We ran ωB97M-V//ωB97X-D3(BJ) on the gas-phase dissociative electron attachment e⁻ + NiH(iPr-amd) → Ni(iPr-amd)⁻ (rearranged) + H (iPr-amd: N,N'-diisopropylacetamidinato) (remark: not checked against measurements; spin-contaminated; lacks the spin-orbit correction) and found that its thermochemical threshold Eth(0 K) is 2.18 eV.

When the reaction Ir(hfac)(CO)2(g) + 3 CH3OH(g) → Ir(s) + 3/2 C2H2(g) + 7 CO(g) + 2 H2(g) + 6 HF(g) (hfac: hexafluoroacetylacetonate) is calculated with r2SCAN+rVV10//rev-vdW-DF2 (remark: this method missed its lab check, putting depositions too far uphill), the electronic energy of reaction is 9.50 eV, the free energy of reaction, ΔGr, at 200 °C and a partial pressure of 1 bar for each gas is -0.56 eV, the free energy of reaction, ΔGr, at 300 °C and a partial pressure of 1 bar for each gas is -2.39 eV and the free energy of reaction, ΔGr, at 400 °C and a partial pressure of 1 bar for each gas is -4.22 eV.

When the etch step (*Ge)(*Si)(*SiH)GeH + HCl(g) → (*Si)(*SiH)GeHCl + *GeH (HCl breaking the Ge-Ge back bond) on Si0.5Ge0.5(100)-(2×1), with one H on each dimer atom (at the Ge that starts bonded to H at 1.54, Si at 2.40, Si at 2.46 and Ge at 2.44 Å, whose 2.44 Å bond breaks, 1.22 nm² cell) is calculated with r2SCAN+rVV10 (remark: not checked against measurements; one random arrangement of the alloy), the binding energy of the reactant to the surface (negative if bound) is -0.20 eV and the energy of reaction (infinitely separated reactants to product) is 0.25 eV.

When perovskite BaTiO3 with 1 K for Ba and 1 Nb for Ti in 8 formula units (one quasi-random cell, stress-free, space group Cm, pseudocubic axes a ≤ b ≤ c) is calculated with PBEsol (remark: the same calculation in PBEsol on the r2SCAN+rVV10 structure missed its lab check), the optical dielectric constant along the a axis is 5.95, the high-frequency relative permittivity ε∞ in the b direction is 5.95 and the high-frequency dielectric constant along c is 5.90.

When a Ga atom (bonded to 3 N at 1.87 to 1.89 Å; 6.6 Å from the defect's centre; 1.0 Å into the GaN from the interface at the Ga face (0001) of GaN) at an O vacancy with added H (charge +3; 1.6 Å into the amorphous SiO2 from the interface at the Ga face (0001) of GaN) in a stack of GaN capped with SiO₂ on its polar surfaces is calculated with HSE06 ΔSCF (remark: atoms' shifts narrowly missed their lab check; one small model of the interface; atoms move off their sites; the passivant doesn't stay bonded at the defect), the Ga 2p CLS vs. the mean BE in the defect-free GaN interior is 1.99 eV.

We ran HSE06 on the Ti-La pair (Ti_{Hf}–La_{Hf}) in HfZrO₄ [Pc] (ordered alloy, ground-state structure in each charge state) (remark: the pair may not be bound; not checked against measurements) and found that its V_rel (q = -3, EF = VBM) is 18.4 Å^3 and its ΔV_rel (q = -3, EF = EC) is 13.2 Å^3.

When Co-for-Si substitutional defect at the coincidence heterointerface between C54 TiSi₂(001) and Si-terminated 3C-SiC(111) (one solute per 0.59 nm² of interface, 3:7 surface-cell match, rotation angle 10.7°, SiC under 1.6% and 1% in-plane strain, a shortest, c longest) is calculated with RPBE (remark: the same calculation in r2SCAN missed its lab check; an idealized interface, with no sites tried inside the SiC; includes a transfer of charge that parted faces wouldn't have), the effect of solute on work of separation, per solute atom, Rice-Wang (positive = cohesion-enhancing, negative = embrittling), SiC-side fracture surface carrying the solute is 1.94 eV.

We ran DD-PBE0 on HSE06 geometries on the vacancy-Si pair (v_{As}–Si_{Ga}) in GaAs (charge +1, spin 1/2, about Cs symmetry, nucleus: Ga with 3 As at 2.49 to 2.59 Å, 3.73 Å from the atom with the most spin, mean of 2 alike) (remark: this charge is never the stable one) and found that its spin density integrated over the atom's Voronoi cell is 0.046 electrons.

We ran PBE0-D3(BJ)//ωB97X-D3(BJ) on the gas-phase dissociative electron attachment e⁻ + Mg(EtCp)F → Mg(EtCp)⁻ + F (remark: not checked against measurements) and found that its thermochemical threshold Eth(0 K) is 4.90 eV.

When migration of the Mn interstitial in RuSi [Pm-3m] is calculated with r2SCAN, the QB(Mn, TS) from Bader charge analysis is -0.41 e, the Mn magnetic moment at the saddle point is 0.81 μB, the relaxation volume at the saddle point is 21.8 Å^3, the minimum Mn-Si distance at the transition state is 2.03 Å and the minimum Mn-Ru distance at the transition state is 2.08 Å.

When a Zn atom (bonded to 4 O; 3.81 Å from the defect) at an O vacancy holding one H (charge +1; as H on metal; the missing O was bonded to 1 In and 3 Zn; nearest metals In at 1.8 Å, Zn at 2.1 Å, Zn at 2.3 Å, Zn at 3.1 Å and Zn at 3.3 Å) in a-In-Zn-O (cation ratio In:Zn = 1:1) is calculated with HSE06 on r2SCAN geometries (remark: such values missed their lab check; a learned potential made the glass; includes a lasting rearrangement of the glass), the ⁶⁷Zn C_Q is -13.9 MHz.

When the band of the Si-O stretch of OH bonded to Si (mixed with the bend of OH bonded to Si; motion of the slab's own bonds; 5 modes per cell) at the reacting site before the step O-H* + Si(nPr)Cl3 → O-Si(nPr)Cl2* + HCl on α-cristobalite SiO₂(101) with a single-silanol density of 4.9 nm⁻² (1.6 nm² supercell) is calculated with r2SCAN+rVV10 (remark: such values missed their lab check in r2SCAN+rVV10), the lowest harmonic frequency in the band is 891 cm^-1 and the highest harmonic frequency in the band is 957 cm^-1.

When wurtzite GaN with Zn on 16.7% of the cation sites and Hf on 16.7% of the cation sites ((0001) film at 0% biaxial strain, one quasi-random Ga32Zn8Hf8N48 cell, uniform polarization reversal through the layered hexagonal structure) is calculated with r2SCAN (remark: the same calculation in r2SCAN+rVV10 missed its lab check; real films switch at far lower fields), the forward-switching intrinsic Ec, from the steepest gradient of the energy–polarization path is 30.5 MV/cm and the theoretical intrinsic coercivity from the steepest slope of the polarization-reversal path, backward is 31.0 MV/cm.

We ran G0W0@ωB97X-D3(BJ)//ωB97X-D3(BJ) on gaseous Mn(allyl)2 (name: bis(allyl)manganese) (remark: not checked against measurements; a ground state's spin is unsure) and found that its vertical ionization energy from occupied level 1 (counted from the HOMO, degenerate levels as one) is 6.2 eV, its vertical ionization energy from occupied level 2 (counted from the HOMO, degenerate levels as one) is 7.8 eV, its vertical ionization energy from occupied level 3 (counted from the HOMO, degenerate levels as one) is 8.1 eV, its vertical ionization energy from occupied level 4 (counted from the HOMO, degenerate levels as one) is 8.3 eV, its vertical ionization energy from occupied level 5 (counted from the HOMO, degenerate levels as one) is 8.4 eV and its vertical ionization energy from occupied level 6 (counted from the HOMO, degenerate levels as one) is 9.1 eV.

We ran PBEsol on perovskite BaTiO3 ((111) film at 0% biaxial strain, space group Cm, pseudocubic axes a ≤ b ≤ c) (remark: the same calculation in r2SCAN+rVV10 missed its lab check; functionals give different space groups; the cell is polar, so this may be a frozen ferroelectric's response; r2SCAN+rVV10 missed a lab check of how strain shifts anatase's soft mode) and found that its soft-mode fraction of the ionic dielectric tensor component ε_ion,bb is 0.29 and its soft-mode share of the c-axis lattice permittivity is 0.29.

We ran DD-RSH-CAM on substitutional H on the Sb site in Al₂SbAs [P-4m2] (ordered phase of the alloy) (remark: a charge may not be stable) and found that its most positive stable charge is 2 e and its lowest stable charge state is 0.00 e.

We ran PW6B95-D3(BJ)//ωB97X-D3(BJ) on the prereactive complex in the gas-phase abstraction reaction of Cl atoms with Pt(CH₃)₂(CO)₂ forming Pt(CH₂)(CH₃)(CO)₂ and HCl (multiplicity: doublet) (remark: not checked against measurements) and found that its enthalpy relative to the separated reactants at 298 K is -101.5 kJ/mol.

We ran RPBE//rev-vdW-DF2 on SiCl₄* dissociation to SiCl₃* and Cl* on C₆H₆-precovered (1.7 nm⁻²), Si-terminated C54-TiSi₂(111) (1.82 nm² surface supercell) and found that its transition-state level on the energy profile, with the gas-phase reactant as zero is 1.03 eV.

When the homogeneous gas reaction in which MoHCl₃ and SiH₄ swap ligands to yield MoH₂Cl₂ and SiH₃Cl is calculated with transition-state theory with Eckart tunneling on ωB97M-V//ωB97X-D3(BJ) (remark: not checked against measurements), the decadic logarithm of the reaction rate constant in cm³ per molecule per second at 100 °C in the high-pressure limit is -26.0, the decadic logarithm of the reaction rate constant in cm³ per molecule per second at 200 °C in the high-pressure limit is -23.3, the decadic logarithm of the reaction rate constant in cm³ per molecule per second at 300 °C in the high-pressure limit is -21.4 and the decadic logarithm of the reaction rate constant in cm³ per molecule per second at 400 °C in the high-pressure limit is -20.1.

When the H-Si pair (Hᵢ–Si_{Hf}) in monoclinic HfO₂ [P2₁/c] (overall spin moment 1 μB when the defect charge is 0, 0 μB when it is -1) is calculated with r2SCAN (remark: one charge is never the lowest (negative U); one vibration describes it poorly; from an extrapolated curve; such values missed their lab check), the Huang–Rhys factor in charge state 0, starting from the geometry of charge state -1 is 17.

When substitutional O on the Sb site in GaSb (overall spin moment 0 μB when the defect charge is +1, 1 μB when it is 0) is calculated with DD-r2SCAN (remark: one charge is never the lowest (negative U); such barriers missed their lab check, and real ones can be far lower), the classical thermal barrier for electron capture from the 1D configuration-coordinate model, starting charge state +1 is 0.09 eV, the Marcus barrier for electron capture in charge state +1 is 0.00 eV and the Marcus hole-capture barrier, q = 0 is 0.02 eV.

We ran PBEsol on Co [Fm-3m] (sheared along [1-10] on (111), cell otherwise free to relax) and found that its lowest phonon frequency on a small supercell's q-grid at shear strain γ = 12.2% (zone-center acoustic modes omitted, negative for an unstable mode) is 2.99 THz.

We ran HSE06 on substitutional Au on the Be site in wurtzite BeO [P6₃mc] and found that its nearest-neighbour Au–O distance, charge state -1 is 2.06 Å, its Au displacement from the ideal lattice site, charge state -1 is 0.10 Å, its nearest-neighbour Au–Be distance, charge state -3 is 2.19 Å and its Au displacement from the ideal lattice site, charge state -3 is 0.14 Å.

When an O atom (neighbours Zn at 2.06 Å (which has 4 O), Zn at 2.08 Å (5 O), In at 2.11 Å (5 O), In at 2.14 Å (4 O); 2.78 Å from the defect) at an O vacancy holding one H (charge 0; as H on metal; the missing O was bonded to 3 In and 1 Zn; nearest metals Zn at 2.3 Å, In at 2.3 Å, In at 2.3 Å, In at 2.6 Å and In at 3.0 Å) in amorphous 1:3:6 indium-gallium-zinc oxide is calculated with LAK on r2SCAN geometries (remark: not checked against measurements; a learned potential made the glass; it may ionize in a larger cell; this form is never the stable one in HSE06), the ¹⁷O a_iso is -62.7 MHz, the smallest-magnitude principal component of the oxygen-17 hyperfine interaction is -54.2 MHz, the ¹⁷O hyperfine coupling Ayy (intermediate-magnitude principal value) is -54.4 MHz and the ¹⁷O hyperfine principal value (largest in magnitude) is -79.4 MHz.

When Sc_Hf defect near the interface between amorphous HfO₂ and the amorphous SiO₂ beneath it (0.0 Å deep in the a-HfO₂ layer measured from interface 2, bonded to 7 O) is calculated with HSE06 (remark: one site in one model), the integrated spin density in charge state +1 is 0.00 μB, the shortest interatomic distance from the Sc atom to a bonded neighbour, O, charge state +1 is 1.986 Å and the IAO partial charge on Sc (charge state +1) is 1.47 e.

We ran HSE06 on the Zn-Zn pair (Zn_{Ga}–Zn_{Ga}) in GaN (charge -1, spin 1/2, about Cs symmetry, nucleus: N with 3 Ga at 1.92 to 1.93 Å and 1 Zn at 2.02 Å, 3.21 Å from the atom with the most spin, mean of 2 alike) and found that its isotropic hyperfine parameter A_iso of ¹⁴N is 8.97 MHz, its ¹⁴N dipolar HFCC A_dip (A∥ = A_iso + 2A_dip) is 5.24 MHz, its spin density integrated over the atom's Voronoi cell is 0.100 electrons, its spin-up minus spin-down s occupation in the atom's PAW sphere is 0.004 electrons and its p-orbital spin population in the atom's PAW sphere is 0.072 electrons.

When the gas-phase abstraction Ru(C6H6)(chd) + O → Ru(cyclo[CH2CHCHCHCHCH])(C6H6) + OH (chd: 1,3-cyclohexadiene) is calculated with ωB97X-D3(BJ), the q_Ru (Hirshfeld, product 1) is 0.29 e, the new O–H bond length in the second product is 0.98 Å, the Mayer bond order of the second product's new oxygen–hydrogen bond is 0.99 and the Hirshfeld charge on O in the second product is -0.17 e.

We ran HSE06 on r2SCAN+rVV10 geometries on Ga-substituted wurtzite ZnO (cation-site fraction 8.33%) with compensating cation vacancies (cation-site fraction 4.17%) (0 GPa, Zn₄₂Ga₄O₄₈ quasirandom supercell, single configuration) (remark: this method missed its lab check) and found that its calculated band gap (counting any defect levels) is 2.3 eV.

We ran LAK on r2SCAN geometries on a Zn atom (bonded to 4 O; 2.77 Å from the defect) at interstitial H (charge -1; as a hydroxyl; nearest metals Zn at 2.5 Å, Zn at 2.6 Å, Zn at 2.6 Å, In at 2.7 Å and In at 2.7 Å) in amorphous In-Zn oxide (In:Zn = 1:2) (remark: such values missed their lab check; a learned potential made the glass; it may ionize in a larger cell; metals trap two of the electrons, and in HSE06 such forms are almost never as stable as charge +1; includes a lasting rearrangement of the glass) and found that its ⁶⁷Zn C_Q is 16.8 MHz.

When the polar dissociation of an isolated CHF₂CF₂CHF₂ molecule to CHF₂CF₂⁻ and CHF₂⁺ by electron impact (parent molecule: 1,1,2,2,3,3-hexafluoropropane) is calculated with CCSD(T)//ωB97X-D3(BJ) (remark: not checked against measurements), the thermochemical threshold Eth(0 K) is 11.04 eV.

When Li on Ti's site in amorphous TiB2 (mean over sites) is calculated with PBEsol on r2SCAN geometries (remark: not checked against measurements; a learned potential made the glass; sites were chosen for an easy hop of the host's atom), the impurity–vacancy binding energy with a neighboring V_Ti (positive values mean attraction) is 0.01 eV.

When gaseous Ti(NMe2)3(O2CH) (name: tris(dimethylamido)(formato)titanium) is calculated with ωB97M-V//ωB97X-D3(BJ), the cation relaxation energy (E_relaxed − E_neutral geometry) is -0.87 eV.